DFT results

WMo2STe3Se2 in Cm, no. 8, +3% (001) biaxial strain by r2SCAN+rVV10 => strain energy per atom 22.97 meV/atom, mean in-plane normal stress in the tension-positive convention 5.091 GPa
Cu2Ga2STe3 in C2, +3.6% shear strain between [100] and [010] by r2SCAN+SOC => strain energy per atom 4.221 meV/atom, τ_shear 1.507 GPa
Hf-Zr-Ir-Pt compound Hf2ZrIr6Pt3 in C2/m, no. 12, -1.5% (001) biaxial strain by PET-OMat-S (machine-learned potential) => strain energy per atom 13.30 meV/atom, mean in-plane normal stress in the tension-positive convention -9.336 GPa
copper titanium telluride Cu4TiTe4 in I-42m, no. 121, uniaxially strained by +1.5% along [110], zero transverse strain by GGA-PBEsol => strain energy per atom 1.685 meV/atom, uniaxial stress σ (positive in tension) 1.550 GPa
cesium rubidium lithium iodide CsRbLi2I4 in Imm2, no. 44, +1% (100) biaxial strain by MACE-MPA-0 (machine-learned potential) => strain energy per atom 0.506 meV/atom, mean in-plane normal stress in the tension-positive convention 0.187 GPa
La4N2S3 in C2/c, +1.5% uniaxial strain along [010] by r²SCAN => strain energy per atom 1.733 meV/atom, uniaxial stress σ (positive in tension) 1.532 GPa
wurtzite GaP in P63mc, no. 186, uniaxially strained by +0.8% along [11-20] by GFN1-xTB (tight binding) => strain energy per atom 0.464 meV/atom, uniaxial stress σ (positive in tension) 0.826 GPa
chalcopyrite-type CuPN2, uniaxially strained by +1.6% along [001] by GGA-PBEsol => strain energy per atom 1.628 meV/atom, uniaxial stress σ (positive in tension) 3.587 GPa
scandium bismuth oxide ScBiO3 in Cc, no. 9, +1.5% (100) biaxial strain by r²SCAN => strain energy per atom 3.653 meV/atom, mean in-plane normal stress in the tension-positive convention 2.770 GPa
GeSiC in P3m1, no. 156, uniaxially strained by -2% along [0001] by r²SCAN (remark: doubtful) => strain energy per atom 5.000 meV/atom
strontium magnesium nitride SrMg2N2 in P-3m1, no. 164, under biaxial strain of +2% in the (0001) plane, other dimensions fixed by r²SCAN => strain energy per atom 8.494 meV/atom, mean in-plane normal stress in the tension-positive convention 4.655 GPa
tin magnesium selenide SnMgSe2 in P63mc, no. 186, uniaxially strained by +1.6% along [1-100], zero transverse strain by r2SCAN+rVV10 => strain energy per atom 1.225 meV/atom, uniaxial stress σ (positive in tension) 0.861 GPa
CaF2 in Fm-3m, -2.25% uniaxial strain along [111], other dimensions held by LDA => strain energy per atom 3.277 meV/atom, uniaxial stress σ (positive in tension) -3.758 GPa
3R-MoS2, -0.8% (0001) biaxial strain by r2SCAN+D3(BJ) => strain energy per atom 2.271 meV/atom, mean in-plane normal stress in the tension-positive convention -2.398 GPa
Li-Zr-Pt-In compound LiZrPtIn in F-43m, no. 216, +1% (001) biaxial strain by r²SCAN => strain energy per atom 1.708 meV/atom, mean in-plane normal stress in the tension-positive convention 1.746 GPa
SrAl2O4 in C2, -1.5% biaxial strain in the (010) plane by GGA-PBEsol => strain energy per atom 2.667 meV/atom, mean in-plane normal stress in the tension-positive convention -2.103 GPa
β-Lu2Si2O7, under biaxial strain of +3% in the (100) plane, other dimensions fixed by GGA-PBEsol => strain energy per atom 21.77 meV/atom, mean in-plane normal stress in the tension-positive convention 8.856 GPa
Ca-Y-Ir-Ga compound CaYIr2Ga in Imm2, no. 44, applied [001]–[100] shear of +3% by PET-MAD-S 1.6 (machine-learned potential) => strain energy per atom 2.255 meV/atom, τ_shear 1.225 GPa
Cd3Hg3Se5Te in P3m1, no. 156, -1.5% (10-10) biaxial strain by Stillinger-Weber (force field) => strain energy per atom 3.616 meV/atom, mean in-plane normal stress in the tension-positive convention -1.352 GPa
barium titanium oxide Ba3Ti2O7 in Fmm2, no. 42, uniaxially strained by -0.75% along [010] by SevenNet-0 (machine-learned potential) => strain energy per atom 0.306 meV/atom, uniaxial stress σ (positive in tension) -0.877 GPa
beryllium oxide BeO2 in Pa-3, no. 205, +1% (001) biaxial strain by r2SCAN+D3(BJ)-ATM => strain energy per atom 1.485 meV/atom, mean in-plane normal stress in the tension-positive convention 3.586 GPa
Sr2Ca2Ru4SiGe3 in I4mm, +1.6% biaxial strain in the (001) plane by MACE-MPA-0 (machine-learned potential) => strain energy per atom 5.122 meV/atom, mean in-plane normal stress in the tension-positive convention 2.328 GPa
Cd2Zn3S3Se2 in Imm2, no. 44, +2% (010) biaxial strain by MACE-MPA-0+D3(BJ) (machine-learned potential) => strain energy per atom 6.199 meV/atom, mean in-plane normal stress in the tension-positive convention 2.143 GPa
InAl2P2As in P3m1, no. 156, under biaxial strain of +4.5% in the (10-10) plane, other dimensions fixed by PET-MAD-S 1.6 (machine-learned potential) => strain energy per atom 45.83 meV/atom, mean in-plane normal stress in the tension-positive convention 6.512 GPa